HSE06 (relaxed in HSE06) predicts that F interstitial in amorphous InGaZnO4 (cooling rate 270 K/ps) (Fermi level at the conduction band minimum, against ½F2) (remark: a learned potential made the glass; not checked against measurements) has a standard deviation of the formation energy over sites, charge state -1 of 0.26 eV.

HISS predicts that F_O in amorphous In-Ga-Zn-O (In:Ga:Zn = 1:4:1) (Fermi level at the conduction band minimum, against ½F2 and ½O2) (remark: a learned potential made the glass; not checked against measurements) has a standard deviation of the formation energy over sites, charge state +1 of 0.49 eV.

HISS predicts that the Cl_O defect in a-In-Zn-O (In/Zn = 1/2) (Fermi level at the conduction band minimum, against ½Cl2 and ½O2) (remark: a learned potential made the glass; not checked against measurements; some of its traps are shallow in r2SCAN, and may ionise in a larger cell) has a standard deviation of the formation energy over sites, charge state -1 of 0.97 eV.

r²SCAN gives the Cl_O defect in a-Ga-Zn-O (Ga/Zn = 1/5) (Fermi level at the conduction band minimum, against ½Cl2 and ½O2) (remark: a learned potential made the glass; not checked against measurements; some of its traps are shallow in r2SCAN, and may ionise in a larger cell) a standard deviation of the formation energy over sites, charge state -1 of 0.58 eV.

HSE06 (relaxed in HSE06) predicts that an O vacancy holding two H in amorphous Ga-Zn oxide (Ga:Zn = 1:2) (Fermi level at the conduction band minimum, against ½O2 and ½H2) (remark: a learned potential made the glass; not checked against measurements) has a standard deviation of the formation energy over sites, charge state +2 of 0.62 eV and a standard deviation of the formation energy over sites, charge state 0 of 0.39 eV.

HSE06 gives an O vacancy that has trapped two H in amorphous In–Ga–Zn oxide of composition In:Ga:Zn = 2:1:1 (Fermi level at the conduction band minimum, against ½O2 and ½H2) (remark: a learned potential made the glass; not checked against measurements) a standard deviation of the formation energy over sites, charge state +2 of 0.60 eV and a standard deviation of the formation energy over sites, charge state 0 of 0.39 eV.

HISS gives interstitial O in amorphous In-Ga-Zn-O with an In:Ga:Zn atomic ratio of 4:2:3 (Fermi level at the conduction band minimum, against ½O2) (remark: a learned potential made the glass; not checked against measurements, and a related check on crystals missed) a standard deviation of the formation energy over sites, charge state 0 of 0.23 eV and a standard deviation of the formation energy over sites, charge state -2 of 0.59 eV.

HSE06 gives vacant O site in amorphous In–Ga–Zn oxide (In:Ga:Zn = 3:2:1) (Fermi level at the conduction band minimum, against ½O2) (remark: a learned potential made the glass; not checked against measurements) a standard deviation of the formation energy over sites, charge state +2 of 0.57 eV.